A free-standing 1.8 nm thick (110) film of TiN (space group Fm-3m) (12 atomic layers, 300 K, current along [1-10]) was studied in r²SCAN (remark: not checked against measurements; magnetic here, unlike the bulk, perhaps spuriously; functionals differ widely on its moments), where its ballistic conductance per width (Fermi level shifted by -0.2 eV) equals 16.5 G₀/nm, its ballistic conductance per width (Fermi level shifted by -0.1 eV) equals 16.6 G₀/nm, its ballistic conductance per width (Fermi level shifted by +0.1 eV) equals 18.9 G₀/nm and its ballistic conductance per width (Fermi level shifted by +0.2 eV) equals 19.2 G₀/nm.
Within RPBE + defect scattering theory, off-center substitutional N at the Si site in RhSi (space group No. 198) (remark: not checked against measurements; only the initial slope, as a whole at.% may add far less) is found to have a residual resistivity in the dilute limit of 318 μΩ cm per at.%.
adsorbed CH₃C(CH₂)NC(CH₃)N on Cu(111) was studied in r2SCAN+rVV10//rev-vdW-DF2 (remark: the same calculation in rev-vdW-DF2 missed its lab check), where its formation energy (against CH4(g), NH3(g) and H2(g)) equals 6.34 eV.
Within r²SCAN, an O atom (neighbours Zn at 1.87 Å (which has 4 O), Zn at 2.01 Å (4 O), Zn at 2.07 Å (6 O), In at 2.14 Å (6 O); 2.59 Å from the defect) at interstitial H (charge 0; as H on metal; nearest metals Zn at 1.9 Å, In at 2.7 Å, Ga at 2.9 Å, Ga at 3.2 Å and In at 3.2 Å) in InGaZnO₄ (amorphous) (remark: a learned potential made the glass; the structure isn't a minimum in HSE06; this form is never the stable one in HSE06) is found to have a net s spin on the atom (in its PAW sphere) of 0.002 electrons and a net p spin on the atom (in its PAW sphere) of 0.044 electrons.
Within optB88-vdW//rev-vdW-DF2, AlH(CH3)2F adsorbed on Al-terminated Al3Ta(110) (remark: the same calculation in rev-vdW-DF2 missed its lab check) is found to have a formation energy (against Al(s), CH4(g), HF(g) and H2(g)) of -2.20 eV.
A C atom (in C5H7O2; bonded to O and 2 C; one of 2 alike) of reacted acetylacetone (enol) (split into C5H7O2 (on Hf) and H (on O)) on hydroxylated monoclinic HfO₂(1̄11) surface (2.3 terminal OH/nm², 2.3 bridging OH/nm²) (surface coverage 0.76 nm⁻²) was studied in r2SCAN ΔSCF on r2SCAN+rVV10 geometries (remark: not checked against measurements; other products may be lower; less sure, as electrons probably drifted into a level that the hole pulls down), where its core-level C 1s binding-energy shift (relative to C bonded to O and 2 C in gaseous Hacac, 1.31, 1.38 and 1.49 Å from its heavy neighbours) equals -0.62 eV and its final-state (screening) part of the C 1s shift (relative to C bonded to O and 2 C in gaseous Hacac, 1.31, 1.38 and 1.49 Å from its heavy neighbours) equals -1.35 eV.
the gas-phase reaction SnCl3(NEtMe) → SnHCl3 + MeN=CHMe was studied in ωB97M-V//PBE0-D3(BJ) (remark: not checked against measurements), where its activation enthalpy at 298 K (one step) equals 220.4 kJ/mol, its Gibbs energy of activation at 298 K and 1 bar (one step) equals 221 kJ/mol, its Gibbs energy of activation at 500 K and 1 bar (one step) equals 222 kJ/mol and its Gibbs energy of activation at 700 K and 1 bar (one step) equals 222 kJ/mol.
a parallel bilayer of WS2 in AbA BcB stacking (sites lettered from the bottom, anions in capitals, doped by two symmetric gates, carriers at 300 K, atoms held fixed) was studied in rev-vdW-DF2 with spin-orbit coupling (remark: not checked against measurements), where its share of the carriers on layer 1 from the bottom with 0.3×10¹³ electrons per cm² equals 0.62, its share of the carriers on layer 2 from the bottom with 0.3×10¹³ electrons per cm² equals 0.38, its share of the carriers on layer 1 from the bottom with 1×10¹³ electrons per cm² equals 0.60, its share of the carriers on layer 2 from the bottom with 1×10¹³ electrons per cm² equals 0.40, its share of the carriers on layer 1 from the bottom with 3×10¹³ electrons per cm² equals 0.58 and its share of the carriers on layer 2 from the bottom with 3×10¹³ electrons per cm² equals 0.42.
the step H₂* + F* → HF* + H* on Mo(110) with a preadsorbed F coverage of 7.1 nm⁻² (periodic surface cell of 1.12 square nanometres) was studied in RPBE//rev-vdW-DF2 (remark: the layer rearranges into a higher form than its reference, and a lower one may exist), where its activation barrier from the separately adsorbed reactants equals 0.72 eV.
A Ga atom (bonded to 4 O; 3.53 Å from the defect) at interstitial H (charge -1; as H on metal; nearest metals In at 1.8 Å, In at 2.0 Å, Ga at 3.3 Å, Ga at 3.4 Å and Ga at 3.5 Å) in indium gallium oxide (amorphous, 3 In per 1 Ga) was studied in LAK on r2SCAN geometries (remark: such values missed their lab check; a learned potential made the glass; usually not the lowest form at this charge; includes a lasting rearrangement of the glass), where its quadrupole coupling C_Q of ⁷¹Ga equals 18.7 MHz.
A Hᵢ-Mg_Si pair in low quartz (SiO₂) (total magnetic moment 0 μB for q = +1 and 1 μB for q = 0, metastable configuration at q = +1) was studied in HSE (remark: it has rearranged away from the named sites), where its transition level above valence band (+1/0) equals 1.43 eV and its transition level below conduction band (+1/0) equals 6.39 eV.
Within scalar-relativistic ωB97M-V, an isolated pair of neutral V and Kr atoms (lowest electronic state found, spin-unrestricted) (remark: unlike r2SCAN's) is found to have a net number of unpaired spins (2.4 Å apart) of 3, a net number of unpaired spins (2.6 Å apart) of 3, a net number of unpaired spins (2.8 Å apart) of 3 and a net number of unpaired spins (3 Å apart) of 3.